First-principles data

Crystal; Symmetry; Case; Method; Remark; Result
ScGaAl2N4; P3m1, No. 156; -1.5% equibiaxial strain in (0001), other strain components zero; PBEsol; -; "mean distance to the nearest neighbour 1.917 Å; shortest distance from Sc to its first shell of neighbours 1.991 Å; longest distance from Sc to its first shell of neighbours 2.125 Å"
LaH2F; P6/mmm, No. 191; under uniaxial strain of +1.6% in the [11-20] direction; SevenNet-0 (machine-learned potential); -; volume 17.8 Å³/atom
In; P63/mmc, No. 194; initialized in the P63/mmc phase; PBEsol; -; energy relative to the bcc structure -9.97 meV/atom
Zr2TiSiO8; Cmmm, No. 65; -; rigid-ion Morse (force field); -; volume 11.0 Å³/atom
L10 PdHg; -; +4.5% equibiaxial strain in (001), other strain components zero; AM05; -; "density of states within about 0.2 eV of the Fermi level 0.322 states/eV per atom; mean Fermi velocity 8.543 10⁵ m/s; energy relative to the unstrained cell 56.47 meV/atom; mean in-plane stress, positive in tension 10.55 GPa"
TaVRh2; P4/mmm, No. 123; -; PBEsol; -; formation energy -0.42 eV/atom
Zr3N2; R-3m; -; PBE; -; "density 6.851 g/cm³; mean distance to the nearest neighbour 2.294 Å; lattice constant a 3.272 Å; lattice constant c 23.65 Å; mean distance from the Zr site to its first shell of neighbours 2.299 Å"
TiS2; -; 2D form; PBE; -; electron affinity 5.72 eV
Hf3NbO8; P-4m2, No. 115; -; MACE-MPA-0 (machine-learned potential); without LO-TO splitting; highest zone-center phonon 682 cm-1
FeCr2S2Se2; C2/m, No. 12; (001)-plane biaxial strain: -1.6%; PBE; -; "longest distance from Se to its first shell of neighbours 2.554 Å; strain normal to the (001) plane 1.069 %"
TaNb3CN3; Pmm2, No. 25; under uniaxial strain of +0.5% in the [001] direction; PBEsol; -; volume 10.8 Å³/atom
Cs2AuGaI6; P4/mmm, No. 123; -; PET-OMat-S (machine-learned potential); -; volume 40.6 Å³/atom